| compound | symmetry | case | method | remark | result |
|---|---|---|---|---|---|
| Ba2NiSeO6 | Fm-3m | - | DFT-PBEsol | not the ground state | volume 12.3 Å³/atom |
| epsilon-Cu3Sn | Pmmn | - | vdW-DF2 | doubtful: it relaxed to a cell whose proportions differ from the given one's by over 8% | density of states within about 0.2 eV of the Fermi level 0.315 states/eV per atom |
| B5N4P | I-4 | - | DFT-r2SCAN | without LO-TO splitting | highest zone-center phonon frequency 1075 cm-1 |
| In4Bi3SbS12 | Pm | - | DFT-HSE06 | - | theoretical band gap 2.20 eV |
| zirconium vanadium carbide (ZrVC) | P2_1/m | - | PET-OMat-S (machine-learned potential) | without LO-TO splitting | highest zone-center phonon frequency 647 cm-1 |
| Sr-La-Au compound SrLa2Au | P4mm | - | DFT-PBEsol | - | elastic constant C33 37.15 GPa; elastic constant C44 19.72 GPa; Drude plasma energy (mean over directions) 3.248 eV; Drude plasma energy (in the basal plane) 3.448 eV; Drude plasma energy (along c) 2.807 eV; resistivity times mean free path, ρλ (mean over directions) 15.82 10⁻¹⁶ Ω m² |
| CuNi2AuN | P4/mmm | - | DFT-HSE06 | - | theoretical band gap 0.00 eV |
| Cs2SeI4 | I4/mmm | +3% (001) biaxial strain, out-of-plane dimension fixed | DFT-PBEsol | - | lowest optical phonon at the zone centre (negative if imaginary) 17.48 cm⁻¹; mean electronic relative permittivity 3.708; long-wavelength refractive index (mean over directions) 1.926 |
| HgGaAlS3Se | P1 | - | HISS | - | theoretical band gap 3.02 eV |
| Be3ZnS3Se | P3m1 | - | SevenNet-0+D3(BJ) (machine-learned potential) | - | lowest optical phonon at the zone centre (negative if imaginary) 70.61 cm⁻¹ |
| indium gallium arsenide (InGaAs2) | Cmmm | - | DFT-r2SCAN | - | highest zone-centre vibration of the computed cell 262.9 cm⁻¹; energy of mixing from InAs and GaAs in the P42/mnm structure 14.84 meV/atom |
| Al3As2Sb | I-4m2 | at 6 GPa | DFT-PBEsol | without LO-TO splitting | highest zone-center phonon frequency 394 cm-1 |
| Rb2NaInI2Cl2 | P2/m | - | DFT-r2SCAN | - | formation energy -1.61 eV/atom |
| strontium lead selenide (Sr3PbSe4) | Pmmm | - | DFT-PBEsol | without LO-TO splitting | highest zone-center phonon frequency 156 cm-1 |
| cesium calcium cadmium selenide (Cs2CaCd2Se4) | C2/m | -3% (010) biaxial strain, out-of-plane dimension fixed | DFT-PBEsol | - | energy relative to the unstrained cell 10.82 meV/atom; mean in-plane stress, positive in tension -2.011 GPa |
| yttrium scandium indium nitride (YScIn2N4) | R-3m | -0.8% uniaxial strain parallel to [0001] | DFT-r2SCAN | - | energy relative to the unstrained cell 0.867 meV/atom; uniaxial stress, positive in tension -2.444 GPa |
| MnPb2 | I4/mcm | - | PET-OMat-S (machine-learned potential) | not the ground state | shear modulus (Hill average) 23.76 GPa; Young's modulus (Hill average) 60.18 GPa; elastic constant C11 83.11 GPa; elastic constant C12 34.65 GPa; elastic constant C13 18.98 GPa; elastic constant C33 77.54 GPa |
| W2MoS6 | Cm | - | rVV10 | - | formation energy -0.92 eV/atom |
| Mo2AlRh | P4/mmm | - | DFT (LDA) | - | density of states within about 0.2 eV of the Fermi level 0.589 states/eV per atom; mean Fermi velocity 3.455 10⁵ m/s |
| Lu4Te3S3 | Pm | - | r2SCAN+D3(BJ) | doubtful: it includes the strain energy of another functional's geometry | formation energy -1.90 eV/atom |
| In2P2S2Te5Se | P1 | +0.5% uniaxial strain parallel to [010] | DFT-r2SCAN | without LO-TO splitting | highest zone-center phonon frequency 518 cm-1 |
| Mg2Hg2SSe3 | P3m1 | - | PET-OMat-S+D3(BJ) (machine-learned potential) | - | volume 26.8 Å³/atom |
| calcium aluminum tantalum oxide (Ca2AlTaO6) | Fm-3m | - | DFT-r2SCAN | doubtful | hole mass (harmonic mean over directions) 1.143 m_e |
| Ta-Ru-Fe-Zn compound TaRuFeZn | Imm2 | - | DFT-HSE06 | doubtful: it relaxed to a cell whose proportions differ from the given one's by over 8% | density of states within about 0.4 eV of the Fermi level 0.391 states/eV per atom; spin polarisation near the Fermi level -23.53 %; largest spin moment on one atom 2.430 μB |
| VW | Fd-3m | - | LDA (VWN) | - | density of states within about 0.2 eV of the Fermi level 0.890 states/eV per atom; mean Fermi velocity 5.210 10⁵ m/s |
| aluminum vanadium oxide (AlVO4) | F-43m | +2% (001) biaxial strain, out-of-plane dimension fixed | r2SCAN-L | - | energy relative to the unstrained cell 9.404 meV/atom; mean in-plane stress, positive in tension 3.993 GPa |
| TeSe2 | C2/m | +2% uniaxial strain along [001] | rVV10 | doubtful: the gap is so narrow that the bands may be crossed or inverted | theoretical smallest direct gap 0.161 eV |
| Nb5Al | Cmmm | - | optB88-vdW | - | density of states within about 0.2 eV of the Fermi level 0.910 states/eV per atom |
| Ta2Nb | I4/mmm | - | MS-PBEl | - | density of states within about 0.2 eV of the Fermi level 1.385 states/eV per atom; mean Fermi velocity 4.937 10⁵ m/s |
| ZnScInSSe3 | P1 | - | DFT-HSE06 | - | theoretical band gap 2.96 eV |
| TaPtSe3Te | Cm | -3.6% (100) biaxial strain, out-of-plane dimension fixed | rVV10 | - | lowest optical phonon at the zone centre (negative if imaginary) 69.31 cm⁻¹ |
| Zr2AuC | P63/mmc | - | PET-OMAD-S (machine-learned potential) | without LO-TO splitting | highest zone-center phonon frequency 552 cm-1 |